First-principles data

SevenNet-l3i5 (machine-learned potential) predicts that Pb2CdS3 in Immm, orthorhombic (+0.8% (001) biaxial strain) has an energy relative to the unstrained cell of 0.951 meV/atom and a mean in-plane stress, positive in tension of 0.760 GPa. PET-OMat-S (machine-learned potential) predicts that B2NP in P-4m2, tetragonal ((110) biaxial strain, ε∥ = +3%, ε⊥ = 0) has an energy relative to the unstrained cell of 25.89 meV/atom and a mean in-plane stress, positive in tension of 15.14 GPa. TM gives AlAs (-0.75% (110) biaxial strain) an energy relative to the unstrained cell of 1.232 meV/atom and a mean in-plane stress, positive in tension of -1.161 GPa. DFT (PBEsol) gives rhombohedral BaBiO3 in R-3 (+0.8% uniaxial strain along [0001]) an energy relative to the unstrained cell of 0.408 meV/atom and a uniaxial stress, positive in tension of 0.963 GPa. DFT (PBEsol) gives Zn2CdMgS4 in R3m, rhombohedral (-1.2% strain applied along the [11-20] axis) an energy relative to the unstrained cell of 0.650 meV/atom and a uniaxial stress, positive in tension of -0.814 GPa. SOGGA gives CdRb2F2I2 in I4/mmm, tetragonal (-0.5% (001) biaxial strain) an energy relative to the unstrained cell of 0.393 meV/atom and a mean in-plane stress, positive in tension of -0.336 GPa. MACE-MPA-0 (machine-learned potential) gives SrMg2Ti2O7 in Imm2 (-2% uniaxial strain along [100]) an energy relative to the unstrained cell of 2.525 meV/atom and a uniaxial stress, positive in tension of -3.375 GPa. DFT (PBEsol) predicts that GeSi3 in P-6m2, hexagonal (-2% (0001) biaxial strain) has an energy relative to the unstrained cell of 11.50 meV/atom and a mean in-plane stress, positive in tension of -4.608 GPa. DFT (r2SCAN) gives Zn3CdTe4 in R3m, rhombohedral (+4.5% strain applied along the [11-20] axis) an energy relative to the unstrained cell of 10.03 meV/atom and a uniaxial stress, positive in tension of 2.315 GPa. r²SCAN+D3(BJ) predicts that Mg8SeSTe6 in Pm, monoclinic (-1% strain applied along the [010] axis) has an energy relative to the unstrained cell of 0.389 meV/atom and a uniaxial stress, positive in tension of -0.409 GPa. PET-OMAD-S (machine-learned potential) gives AlB4N3P2 in R3m, rhombohedral (-2% (0001) biaxial strain) an energy relative to the unstrained cell of 11.49 meV/atom and a mean in-plane stress, positive in tension of -10.45 GPa. BEEF-vdW predicts that Pb5S3Se2 in R-3m, rhombohedral (uniaxial ε_[0001] = -4.5%, ε⊥ = 0) has an energy relative to the unstrained cell of 13.86 meV/atom and a uniaxial stress, positive in tension of -3.400 GPa. DFT (r2SCAN) predicts that SnTi2PbO6 in Amm2, orthorhombic (+3.6% (001) biaxial strain) has an energy relative to the unstrained cell of 16.28 meV/atom and a mean in-plane stress, positive in tension of 5.406 GPa. DFT (PBEsol) predicts that PdRuTi4 in P4/mmm, tetragonal ((001) biaxial strain, ε∥ = -3%, ε⊥ = 0) has an energy relative to the unstrained cell of 36.18 meV/atom and a mean in-plane stress, positive in tension of -13.55 GPa. GFN1-xTB (tight binding) predicts that 2H-SiC in P6_3mc, hexagonal (strained +4.5% in shear between [1-100] and [0001]) has an energy relative to the unstrained cell of 7.663 meV/atom and a shear stress of 4.814 GPa. MACE-MPA-0 (machine-learned potential) gives Ni3CoSi8 in Pm-3m, cubic (-0.75% strain applied along the [110] axis) an energy relative to the unstrained cell of 0.399 meV/atom and a uniaxial stress, positive in tension of -1.287 GPa. DFT (PBEsol) predicts that Lu4Ba3O9 in R3, rhombohedral (uniaxial ε_[1-100] = +1.5%, ε⊥ = 0) has an energy relative to the unstrained cell of 2.278 meV/atom and a uniaxial stress, positive in tension of 3.035 GPa. PET-OMAD-S (machine-learned potential) predicts that PdAlTe4 in C2/m (-0.8% biaxial strain in the (001) plane) has an energy relative to the unstrained cell of 1.138 meV/atom and a mean in-plane stress, positive in tension of -0.898 GPa. PET-OMat-S (machine-learned potential) gives AlIr2ZrY in I-4m2, tetragonal (-2.4% strain applied along the [001] axis) an energy relative to the unstrained cell of 4.080 meV/atom and a uniaxial stress, positive in tension of -2.680 GPa. MEAM (force field) predicts that B1 TiC (uniaxial ε_[110] = +1.5%, ε⊥ = 0) has an energy relative to the unstrained cell of 3.219 meV/atom and a uniaxial stress, positive in tension of 6.247 GPa. DFT (PBEsol) predicts that TiO2-II in Pbcn (-1% biaxial strain in the (001) plane) has an energy relative to the unstrained cell of 2.302 meV/atom and a mean in-plane stress, positive in tension of -3.693 GPa. optB86b-vdW gives ZrSe5 in Cmcm, orthorhombic (-2.4% strain applied along the [001] axis) an energy relative to the unstrained cell of 3.715 meV/atom and a uniaxial stress, positive in tension of -1.878 GPa. DFT (r2SCAN) predicts that TiHfSi2O8 in C222, orthorhombic (uniaxial ε_[010] = -2.25%, ε⊥ = 0) has an energy relative to the unstrained cell of 5.613 meV/atom and a uniaxial stress, positive in tension of -7.598 GPa. DFT (PBEsol) predicts that SrAsH in P2_1/m, monoclinic (-1.6% (010) biaxial strain) has an energy relative to the unstrained cell of 2.586 meV/atom and a mean in-plane stress, positive in tension of -1.196 GPa. BLYP gives Mg3Zn2Se2Te3 in R3m (+1% biaxial strain in the (10-10) plane) an energy relative to the unstrained cell of 1.323 meV/atom and a mean in-plane stress, positive in tension of 0.649 GPa. modified Tersoff (force field) gives Si in Ia-3 (+3% uniaxial strain along [001], other dimensions held) an energy relative to the unstrained cell of 5.830 meV/atom and a uniaxial stress, positive in tension of 3.405 GPa. DFT (PBEsol) gives Bi5SbWO12 in P1 (+4.5% biaxial strain in the (010) plane) an energy relative to the unstrained cell of 21.25 meV/atom and a mean in-plane stress, positive in tension of 4.351 GPa. MS1 gives La2Br4ICl in Amm2 (+3.6% shear strain between [010] and [100]) an energy relative to the unstrained cell of 2.160 meV/atom and a shear stress of 0.530 GPa. DFT (PBEsol) gives Al2Ga3BAs6 in P3m1, trigonal (-0.8% (0001) biaxial strain) an energy relative to the unstrained cell of 1.420 meV/atom and a mean in-plane stress, positive in tension of -1.360 GPa. mBEEF predicts that c-BAs (-0.8% strain applied along the [110] axis) has an energy relative to the unstrained cell of 0.947 meV/atom and a uniaxial stress, positive in tension of -2.704 GPa. DFT (PBEsol) predicts that TiMg6O8 in Fm-3m, cubic (uniaxial ε_[001] = +1.5%, ε⊥ = 0) has an energy relative to the unstrained cell of 1.490 meV/atom and a uniaxial stress, positive in tension of 3.499 GPa. DFT (PBEsol) gives CdFrCl3 in Pm-3m, cubic (strained +2.25% in shear between [110] and [001]) an energy relative to the unstrained cell of 0.639 meV/atom and a shear stress of 0.324 GPa.